At the LDA on r²SCAN+rVV10 geometries level, an isolated slab with 6 metal-atom layers built from bulk P21/c HfO2 in the (100) orientation (ε_∥ = -1.5% (biaxial), no surface passivation) (remark: not checked against measurements) shows an E_surf (mean of both faces, relative to the equally strained crystal) of 2.1 J m⁻², a ΔE vs. unstrained bulk m-phase (P21/c) of 576.5 meV per cation, a ΔE_bulk of the parent crystal at the same strain vs. the strain-free m-phase (P21/c) of 2.6 meV per cation and a magnitude of the vacuum potential step across the slab of 0.00 eV.
At the rev-vdW-DF2 level, dissociation of adsorbed SiCl4 into adsorbed SiCl3 and an adsorbed Cl atom on Si-terminated PtSi(011) (axes b < a < c) shows a Si-Cl bond length in the transition state (breaking bond) of 2.13 Å, an imaginary frequency of the transition state (magnitude, rigid slab) of 56 cm⁻¹, a q_Bader(ads) at the TS of -0.28 e and a zero-point energy correction to the forward activation energy of -0.03 eV.
At the ωB97X-D3(BJ) level, the TS of the ligand exchange Ga(CH3)3(g) + TiCl4(g) → Ga(CH3)2Cl(g) + Ti(CH3)Cl3(g) (singlet PES, step 2/2) shows a r(Ti–C) for the bond made in the reaction of 2.11 Å and a Mayer bond index of the Ti-C bond that the reaction creates of 1.04.
According to r²SCAN with HSE06 band edges + a hydrogenic model with r²SCAN's band mass, substitutional B in Ge-I (under the most favourable growth conditions for the dopant, Δμ_B = -0.02 eV and Δμ_Ge = 0 eV relative to the elemental phases) (remark: an unsure finite-size correction; not checked against measurements) has an E_form at the VBM (q = 0) of 1.08 eV.
At the harmonic transition-state theory on rev-vdW-DF2 level, the reaction cyclo[CH(O)CHCH2CHCHCH]* → cyclo[CCH(O)CHCH2CHCH]* + H* on Ir(211) (remark: this method missed its lab check on barriers) shows a log₁₀ of the forward rate constant k_f (s⁻¹) at 200 °C of 3.8, a log₁₀ of the forward rate constant k_f (s⁻¹) at 300 °C of 5.4, a log₁₀ of the forward rate constant k_f (s⁻¹) at 400 °C of 6.5 and a log10 of the reverse rate constant in s⁻¹ at 300 °C, per site at unit coverages of 5.1.
At the r²SCAN molecular dynamics level, the recoil ejection of SiCl from the surface of Cl-modified (100) Si (2×1 reconstruction, starting termination of one H per dimer atom, 5.1 Cl-for-H substitutions per nm²) (9.554 eV of recoil energy imparted along the outward normal to the entire SiCl moiety, attached via 3 Si–Si bonds with its Si lying 1.93 Å beneath the topmost atom, 1.18 nm² simulation cell, 0 K, single run) shows a F_restoring on SiCl at t = 9.71 fs of 3.45 eV/Å, a F_restoring on SiCl at t = 20.17 fs of 4.72 eV/Å, a F_restoring on SiCl at t = 33.78 fs of 3.91 eV/Å, a F_restoring on SiCl at t = 49.14 fs of 2.04 eV/Å, a F_restoring on SiCl at t = 68.94 fs of 1.54 eV/Å and a F_restoring on SiCl at t = 93.14 fs of 1.07 eV/Å.
At the RPBE//rev-vdW-DF2 level, the CF2C(O)CHC(CF3)O adsorbate on Ru(0001) (remark: the same calculation in rev-vdW-DF2 missed its lab check) shows an E_f (vs. H2O(g), CH4(g), HF(g), H2(g)) of 10.92 eV.
According to rev-vdW-DF2, an ordered monolayer of the carboxylic acid C11H5F17O2 (R-COOH → RCOO* + H*, R = 1H,1H,2H,2H-perfluorodecyl, H* on a surface anion) on bare monoclinic ZrO2(-111) (3.38 molecules per nm², 3 per cell) (remark: this kind of calculation missed its lab check) has an adlayer thickness from the outermost atom of the uncoated surface to that of the adsorbates, disregarding hydrogen of 13.4 Å.
At the r²SCAN+rVV10 on r²SCAN geometries level, the recoil ejection of MoO6S from the surface of monolayer of MoS2, then modified (added O: 5.7 per nm²) (COM kick to MoO6S along the outward normal, 1 Mo-O bond to slab, group's Mo at depth 2.66 Å from topmost atom, A_cell = 1.40 nm², T = 0 K) (remark: not checked against measurements) shows a frozen-fragment dissociation energy for loss of neutral MoO6S of 3.45 eV.
According to optB88-vdW//r²SCAN+rVV10, the reaction N-H* + Ru(dmpd)2 → N-Ru(dmpd)* + Hdmpd (Ru(dmpd)2 = bis(2,4-dimethylpentadienyl)ruthenium) at a full inhibitor layer of acetic acid (bound by AcOH + NH2* → C2H3O2* + NH3; 4.3 per nm²), less one molecule per cell, on amorphous Si3N4 with surface densities of 4.3 NH2 and 4.3 NH per nm² (supercell area of 1.16 nm²) (remark: not checked against measurements; its edge-sharing tetrahedra may be unusually reactive; one patch of a glass that a learned potential made; the slab has a lower form) has a ΔE_r for non-interacting reactants going to non-interacting products of 0.94 eV.
According to r2SCAN, a Zn atom (neighbours O at 1.90, 1.91 and 2.04 Å; H at 1.68 Å; nearest metal Zn at 2.92 Å; 1.68 Å from the defect) at an O vacancy holding one H (charge -1; as H on metal; the missing O was bonded to 3 In and 1 Zn; nearest metals Zn at 1.7 Å, In at 2.1 Å, In at 2.4 Å, In at 2.5 Å and In at 3.5 Å) in amorphous indium gallium zinc oxide with an atomic ratio of In:Ga:Zn = 3:1:2 (remark: not checked against measurements; a learned potential made the glass; it may ionize in a larger cell; metals trap two of the electrons, and in HSE06 such forms are almost never as stable as charge +1; without the cell's charged background, about 0.2 eV higher per unit of positive charge; with the core hole its sign may differ) has an initial-state contribution to the Zn 1s binding energy shift from the average over Zn atoms in the defect-free film of 0.56 eV and a ΔE_B(Zn 1s, initial state) with respect to the same site in the defect-free cell of 0.44 eV.
At the ωB97M-V/SMD//B3LYP-D4 level, the aqueous cleavage of the Si-Si bond of SiH(SiH3)2-SiH3 (a cluster model of silicon) by acid hydrolysis with H3O⁺ (3 further explicit waters, etchant at 1 mol/L, direct path with no adduct) (remark: this method missed its lab check; probably too high, as the hydronium must stay beside the bond) shows a reactant-complex free energy at 25 °C, referenced to the free reactants of 33.1 kJ mol⁻¹, a transition-state free energy relative to infinitely separated reactants at 25 °C (Si–O bond forms as Si–Si bond breaks, with 2 H transfers) of 190.3 kJ mol⁻¹ and a G(product complex) − G(separated reactants) at 25 °C of -4.9 kJ mol⁻¹.
At the PBEsol level, Pca2₁ HfO2 with 6.25% Ca on cation sites, compensated by vacancies on 3.12% of O sites ((111) thin film under +2% epitaxial strain, equal biaxial, one Hf30Ca2O62 SQS supercell, single-domain, Cartesian 1 along the longest lattice vector of the polar cell, 3 along +P with fluorite as the zero of polarization) (remark: not checked against measurements) shows an elastic constant C44 of 71 GPa, an elastic constant C55 of 54 GPa and an elastic constant C66 of 86 GPa.
According to PBEsol, tetragonal (P42/nmc) ZrO2 with Si on 6.25% of the cation sites (clamped to the polar phase's (001) plane at -3% biaxial strain, in its own lowest orientation, one quasi-random Zr30Si2O64 cell) (remark: not checked against measurements; the tetragonal cell is distorted, and is tetragonal only on average) has a mean optical dielectric constant of 5.37.
According to r²SCAN+rVV10, GaN in the sodium chloride structure with Zn occupying 4.17% of the cation positions and O occupying 4.17% of the anion positions (stress-free, Ga46Zn2N46O2 SQS supercell, one configuration) has an effective coordination number of oxygen of 5.9 and an average bond length of O of 2.156 Å.
According to scalar-relativistic r²SCAN, a pair of neutral Co and Pb atoms in vacuum (spin-polarized (unrestricted), lowest state found) has an expectation value of S² at a separation of 1.4 Å of 0.90, an expectation value of S² at a separation of 1.5 Å of 0.82, an expectation value of S² at a separation of 1.6 Å of 0.75, an expectation value of S² at a separation of 1.8 Å of 1.14, an expectation value of S² at a separation of 2 Å of 1.43 and an expectation value of S² at a separation of 2.2 Å of 1.71.
At the LC-ωPBE-D3(BJ)/SMD//B3LYP-D4 level, the aqueous cleavage of the Ge-Ge bond of GeF3-GeH3 (a cluster model of germanium) by HF (3 further explicit waters, etchant at 1 mol/L, associative path) (remark: this method missed its lab check) shows a reactant-complex free energy at 25 °C, referenced to the free reactants of 31.5 kJ mol⁻¹, a relative Gibbs energy of the intermediate adduct (25 °C, separated reactants taken as zero) of 20.5 kJ mol⁻¹, a Gibbs energy of the second transition state relative to the separated reactants (Ge-O forms, Ge-Ge breaks and H transfer, 25 °C) of 188.3 kJ/mol and a G(product complex) − G(separated reactants) at 25 °C of 20.2 kJ mol⁻¹.
According to HSE06 on r²SCAN+rVV10 geometries, wurtzite AlN with Ca on 4.17% of the cation sites and Ta on 2.08% of the cation sites (stress-free, one quasi-random Al45Ca2TaN48 cell, lowest unconstrained path found for polarization reversal in 48 formula units) has a calculated bandgap energy (at the transition state) of 4.1 eV.
At the r²SCAN + transition-state theory with a kT/h prefactor level, a Si dangling bond (backed by three Si, a centre of the Pb family) near the interface of Si(110)/SiO2 system (0.8 Å into the Si from interface 2, total charge 0, reaction: Si• + H2 → Si-H + H) (remark: one path at one site in one model; the released atom ends up bonded, not free; the same calculation in HSE06 missed its lab check) shows a decadic logarithm of the forward rate constant in 1/s, corrected for zero-point energy, at 125 °C of 1.8, a decadic logarithm of the forward rate constant in 1/s, corrected for zero-point energy, at 400 °C of 6.6, a base-10 logarithm of the reverse rate constant (s⁻¹) including zero-point energy at 125 °C of 10.7 and a base-10 logarithm of the reverse rate constant (s⁻¹) including zero-point energy at 400 °C of 11.8.
At the ωB97X-D3(BJ) level, the gas-phase oxidative addition MoCp2 + NH3 → MoH(NH2)Cp2 shows an activation entropy ΔS‡ at 298 K and 1 bar for the singlet pathway from isolated reactants of -175.4 J/(mol K) and a ZPE(TS) − ΣZPE(isolated reactants) for the singlet path of 3.4 kJ mol⁻¹.
According to r²SCAN+rVV10, the reaction Si-O + H2O → Si-OH + H-O of one molecule with one Si-O bond in amorphous SiO2 (at one 1.65 Å bond picked for a low product, with the attacked Si bonded to 4 O, and the leaving O to 2 Si at an angle of 157° to the bond) (remark: not checked against measurements; a learned potential made the glass) has a ΔE(free molecule + empty glass → pre-reaction complex) of -0.10 eV.
At the HSE06 ΔSCF on r²SCAN geometries level, a Ga atom (neighbours O at 1.96, 1.97, 2.00 and 2.01 Å; H at 1.58 Å; nearest metal Zn at 2.93 Å; 1.58 Å from the defect) at interstitial H (charge -1; as H on metal; nearest metals Ga at 1.6 Å, In at 2.7 Å, Ga at 2.7 Å, Ga at 2.9 Å and Zn at 2.9 Å) in low-density amorphous structure of InGaZnO4 at 5.24 grams per cubic centimetre (remark: not checked against measurements; a learned potential made the glass; usually not the lowest form at this charge; without the cell's charged background, about 0.2 eV higher per unit of positive charge) shows a Ga 2p core-level shift (CLS) from the mean Ga binding energy in the pristine film of -0.11 eV.
At the PBEsol level, a single Ag adatom on Pd(100) shows a nearest-neighbour distance to Pd at the preferred adsorption site of 2.70 Å, a Δz from the clean surface's topmost atom, at the most stable binding site of 1.83 Å, a QTAIM (Bader) charge at the minimum-energy site of 0.13 e and an absolute value of the Hirshfeld-projected spin moment on the adatom, most stable site of 0.00 Bohr magnetons.
According to HISS, an N3≡Al• dangling bond near the Si3N4/polar Al0.25Ga0.75N interfaces (0.7 Å into the Al0.25Ga0.75N from interface 1, the metal face, (0001), of Al0.25Ga0.75N against Si3N4, total charge 0, reaction: Al-H + H′2 → Al-H′ + HH′) (remark: one path at one site in one model; more than one step, with one saddle converged; not checked against measurements) has a relative energy of the transition structure (zero: neutral passivated defect alone + gaseous H2) of 1.73 eV.
According to rev-vdW-DF2, the reaction AlCpCl2* → AlCl2* + (Cp)* on Al-terminated Al3Ti(110) (remark: this method puts whole depositions too far uphill) has a reaction energy for separately adsorbed reactants and products of 0.27 eV.
At the transition-state theory on optB88-vdW//r²SCAN+rVV10 level, the reaction O-[C3H9Si]* + Ru(EtCp)2 → O-Ru(EtCp)* + [C3H9Si]EtCp (Ru(EtCp)2 = bis(ethylcyclopentadienyl)ruthenium) at a full inhibitor layer of (dimethylamino)trimethylsilane (bound by SiMe3(NMe2) + H* → SiC3H9* + C2H7N; 3.9 per nm²) on amorphous Ta2O5 film surface with an areal OH density of 4.7/nm² (surface cell area 1.27 nm², p = 10 Pa) (remark: not checked against measurements; crowded by its periodic images; from a constrained structure, not a true saddle; one patch of a glass that a learned potential made; the final products' energy is unknown; the slab has a lower form; with estimated vibrations) shows a log10 of the net rate per site in s⁻¹ at 150 °C, for this reaction in the absence of competing ones of -69.2, a log10 of the net rate per site in s⁻¹ at 250 °C, for this reaction in the absence of competing ones of -56.4 and a log10 of the net rate per site in s⁻¹ at 350 °C, for this reaction in the absence of competing ones of -47.7.
According to r2SCAN, a freestanding 1.45-nm-thick (111)-oriented thin film of Cu [Fm-3m, no. 225] (7-atomic-layer film with current flowing along [10-1] at 300 K) (remark: not checked against measurements) has a width-normalized ballistic conductance of 22.7 G₀/nm, a G_ballistic/A of 1.22 ×10¹⁵ S/m², a bulk-normalized ballistic conductance per area of 1.04 and a conductivity normalised by its bulk value at the same constant τ of 0.967.
According to PBE0-D3(BJ)/SMD//B3LYP-D4 with no outer waters, the aqueous conversion of [Mg(C4H4O6)(H2O)5] (octahedral, singlet, ligand bound by 1 carboxyl O, protonated at alcohol O ×2) to [Mg(C4H4O6)(H2O)3] (octahedral, singlet, ligand bound by 1 alcohol OH and 2 carboxyl O, protonated at alcohol O and coordinated alcohol O) (balanced by liquid water; ligand, in any protonation state: L-tartrate) (remark: not checked against measurements) has a standard Gibbs energy difference (products − reactants) at 25 °C of -6.4 kJ mol⁻¹.
According to r2SCAN, the Σ7 (321)[-111] symmetric tilt grain boundary in fluorite CoSi2 (remark: may include another fault beside the boundary; a lower structure may exist) has a largest interstitial site radius, taken to the nearest atomic centre rather than the atom's surface of 2.34 Å.
At the HSE06 + Boltzmann transport with a constant relaxation time level, Ti3AlC2 MAX phase (r2SCAN lattice parameters and atomic positions) (remark: the same calculation in r2SCAN missed its lab check on Hall coefficients for a constant mean free path; so anisotropic that a polycrystal's value can lie far from the mean) shows an ordinary Hall coefficient for B ∥ a and ω_cτ ≪ 1 at 295 K (R_H < 0 for electrons) of 3.84 ×10⁻¹⁰ m³/C, a weak-field ordinary Hall constant at 295 K for a c-axis field (positive if hole-like) of 1.10 ×10⁻¹⁰ m³/C and an orientationally averaged weak-field ordinary Hall coefficient at 295 K of 2.93 ×10⁻¹⁰ m³/C.
According to r²SCAN+rVV10, perovskite SrHfO3 with 1 Ca for Hf and 1 O vacancy in 8 formula units (lowest arrangement found, stress-free, space group P1) (remark: not checked against measurements) has an average Sr bond length of 2.668 Å, a shortest Sr–ligand distance of 2.423 Å, a Sr effective coordination number of 7.5, a maximum displacement of strontium atoms from their ideal sites of 0.30 Å, an average Hf bond length of 2.072 Å and a shortest Hf–ligand distance of 1.882 Å.
According to r²SCAN+rVV10 on rescaled rev-vdW-DF2 geometries, a single Ga-for-Mo substitution 4.1 Å under the terminating Si plane of Mo3Si(110) (remark: the same calculation in rev-vdW-DF2 missed its lab check on pure metals) has a substitution energy of Ga for Mo (Ga referenced to gas-phase GaH3 minus 3/2 H2, Mo to solid Mo) of -0.03 eV.